Calculations on Lu<sub>2</sub>Pt in Pnma with PBEsol yield a formation energy from the elements of -0.95 eV/atom. With PET-OMat-S (machine-learned potential), we obtain for Au<sub>2</sub>InBSe<sub>4</sub> in I-4 a formation energy from the elements of -0.12 eV/atom. Calculations on BeCd<sub>3</sub>Se<sub>4</sub> in P-43m with HSE06 yield a formation energy from the elements of -0.76 eV/atom. With r2SCAN+D3(BJ), we obtain for Y2RhSi2 in C2/m (remark: doubtful: it includes the strain energy of another functional's geometry) a formation energy from the elements of -1.07 eV/atom.